At the PBE level, the neutral Se vacancy (site 3 of 3) in a sheet of SnPt2S3Se3 (27-atom cell, from the pure elements) (remark: doubtful: it includes the strain energy of another functional's geometry) shows a formation enthalpy of 1.8 eV. According to HSE06@PBE, a nanosheet of InGaSeTe in Cm (1 layer) has a conduction band minimum below the vacuum level of 3.9 eV. At the SevenNet-0 (machine-learned potential) level, the (11-20) surface of TiS in P-6m2 (8.2 Å film) shows a surface formation energy of 1.0 J/m². At the PET-OMat-S (machine-learned potential) level, Cd8Te3SSe4 in R3m shows an elastic stiffness c44 of 11.68 GPa, a highest phonon frequency at q = 0 for the cell used in the calculation of 227.1 cm^-1, an energy of mixing ΔE_mix (reference states: Cd2SSe and Cd2TeSe, both in space group R3m) of 6.516 meV/atom, a Hill-averaged Poisson ratio of 0.347, a speed of sound (longitudinal, polycrystalline) of 3.310 km/s and a polycrystalline shear wave velocity of 1.601 km/s.